InCd2YO5 in #194 / mBJ / harmonic average of the effective mass of holes over crystal directions 1.889 m_e